TaZn2 [Fd-3m] by r2SCAN meta-GGA => mean atomic volume 14.5 Å³ per atom
YLuAl2O6 [I-42m], at 5 GPa by GGA-PBE => mean atomic volume 9.9 Å³ per atom
Ni6In2BiSb [Pmm2], +1% biaxial strain in the (100) plane by DFT-LDA => average DOS within approximately ±0.2 eV of the Fermi level 0.605 states/eV per atom
ordered Sn0.25Ge0.25Si0.5O2 [C2/m] by PET-MAD-S 1.6 (machine-learned potential) (remark: without LO-TO splitting) => ω_max(Γ) 869 cm-1
AlOCl, 2D sheet by HSE06 hybrid DFT => theoretical minimum direct energy gap 7.619 eV
ScN [Fm-3m], on the lattice of TiN by GGA-PBEsol => Poisson's ratio (Hill) 0.259, longitudinal wave velocity of the polycrystalline aggregate 11.98 km s⁻¹, v_t (polycrystal) 6.829 km s⁻¹, θ_D from the mean sound velocity 1074 K [experiment: unstrained ScN (Fm-3m): Debye temperature = 721 K]
Li2RhIn [F-43m] by GGA-PBE => mean atomic volume 15.8 Å³ per atom
In5AlP3As3 [P3m1] by HSE06@PBE => theoretical E_g 1.04 eV
ordered Sc0.75Al0.25N [R-3m] by GGA-PBEsol => volumetric mass density 4.317 g/cm^3, average nearest-neighbor distance ⟨d_NN⟩ 2.176 Å, a 3.100 Å, unit-cell parameter c 60.41 Å, mean Al-site bond distance (CN = 6) 2.114 Å
Sn2Pb3Si3 [P3m1] by PET-OMAD-S (machine-learned potential) => formation energy per atom 0.22 eV/atom
B1 LaAs, -1.5% biaxial strain in the (110) plane by r2SCAN meta-GGA (remark: doubtful) => average DOS within approximately ±0.2 eV of the Fermi level 0.041 states/eV per atom
ordered GeS1.25Se0.75 [P3m1], +3.6% shear strain between [1-100] and [0001] by DFT-LDA => average DOS within approximately ±0.4 eV of the Fermi level 0.205 states/eV per atom